DFT results

We ran DD-r2SCANH with spin-orbit coupling on ordered Zr0.5Ti0.5S3 (space group Pm) and found that its excess of the smallest direct bandgap over the fundamental bandgap at the DD-r2SCANH level is 0.02 eV.

We ran DD-r2SCANH with spin-orbit coupling on Ca2CdZn2Se5 (space group I-4m2) and found that its excess of the smallest direct bandgap over the fundamental bandgap at the DD-r2SCANH level is 0.00 eV.

When BaSi2O5 (space group Cmce) is calculated with DD-r2SCANH with spin-orbit coupling, the excess of the smallest direct bandgap over the fundamental bandgap at the DD-r2SCANH level is 0.00 eV.

We ran DD-r2SCANH on wurtzite-derived Mg2PN3 and found that its excess of the smallest direct bandgap over the fundamental bandgap at the DD-r2SCANH level is 0.73 eV.

We ran DD-r2SCANH with spin-orbit coupling on K2ZnGeO4 (space group Pca21) and found that its excess of the smallest direct bandgap over the fundamental bandgap at the DD-r2SCANH level is 0.02 eV.

When KGaGe (space group P63/mmc) is calculated with DD-r2SCANH with spin-orbit coupling, the excess of the smallest direct bandgap over the fundamental bandgap at the DD-r2SCANH level is 0.23 eV.

We ran DD-r2SCANH with spin-orbit coupling on TlAgTi4(PO4)6 (space group R-3) and found that its excess of the smallest direct bandgap over the fundamental bandgap at the DD-r2SCANH level is 0.02 eV.

We ran DD-r2SCANH with spin-orbit coupling on CdHfO3 (space group R-3) and found that its excess of the smallest direct bandgap over the fundamental bandgap at the DD-r2SCANH level is 0.14 eV.